First-principles data

Within PBEsol, Zn substituting for Pt (site 1 of 5) in Pt7Ag5 (Pmm2) (1 in 21) is found to have a ΔE_sub of -0.83 eV.
Within SevenNet-0 (machine-learned potential), CaTl2PbBr6 (R3) is found to have a C44 of 7.63 GPa, a frequency of the highest optical mode at Γ in the computed cell of 160.3 cm⁻¹, a Poisson's ratio νH in the Hill approximation of 0.370, an aggregate compressional wave velocity VP of 2.295 km s⁻¹, a polycrystalline transverse sound velocity of 1.043 km s⁻¹ and a θD from the mean sound velocity of 103.9 K.
The (11-20) surface of AlB3As4 (R3m) (8.7 Å film) was studied in r²SCAN, where its nearest-neighbor distance averaged over all atoms equals 2.093 angstrom, its z_max − z_min of the slab's atomic positions equals 8.382 angstrom and its separation of the closest pair of atoms equals 2.000 angstrom.
Ru2Ni3Cu2 (R-3m) was studied in MACE-MPA-0 (machine-learned potential), where its bulk modulus K equals 208 GPa.
Within HSE06, AgCu3 (110) (Imma) (thickness t = 7.9 Å) is found to have a calculated band gap Eg of 0.00 eV.
Within vdW-DF, the C_i^0 defect in La3InO3 (C2/m) (relative to the pure elements, supercell of 28 atoms) (remark: doubtful: it includes the strain energy of another functional's geometry) is found to have a defect formation enthalpy ΔHf of 1.34 eV.
Within BEEF-vdW, TiMnRhGe (110) (F-43m) (thickness t = 10.5 Å) (remark: doubtful: it includes the strain energy of another functional's geometry) is found to have a specific surface energy of 1.86 J m⁻².
MgHfZrZn (110) (P4mm) (thickness t = 4.4 Å) was studied in PBEsol, where its specific surface energy equals 1.47 J m⁻².
Sc3IrO (Cmcm) was studied in TM, where its density of states N(E) averaged over approximately EF ± 0.4 eV equals 0.749 states/eV per atom.
Within SevenNet-0 (machine-learned potential), the P_O defect (site 4 of 4) in Ba3Sr4O7 (Immm) (substituted fraction x = 1/14) is found to have a ΔE_sub of 4.92 eV.
A neutral S vacancy (site 4 of 4) in TaMo2SnS8 (P-6m2) (36-atom cell, from the pure elements) was studied in r2SCAN+rVV10, where its defect formation enthalpy ΔHf equals 3.01 eV.
The (110) surface of Pd2NiAu3Sn6 (C2/m) (12.1 Å film) was studied in LDA, where its density of states N(E) averaged over approximately EF ± 0.2 eV equals 0.520 states/eV per atom.
Sn6AsTe3S2 (010) (C2/m) (thickness t = 12.7 Å) was studied in r2SCAN+SOC, where its E_vac − EF equals 4.63 eV.
MgIrP (P21/c) was studied in r2SCAN+rVV10, where its density of states N(E) averaged over approximately EF ± 0.4 eV equals 0.194 states/eV per atom.
Within PBEsol, the V_Zn^0 defect in HgZn2SeTe2 (I-4m2) (supercell of 30 atoms) is found to have a mean radial shift ⟨Δr⟩ of the defect's first neighbours (negative if inward) of -0.165 angstrom and a largest displacement of a host atom of 0.335 angstrom.
The Pt_Lu defect in fergusonite LuNbO4 (C2/c) (substituted fraction x = 1/4) was studied in r2SCAN+rVV10, where its calculated gap between the highest occupied and lowest unoccupied levels equals 0.823 eV.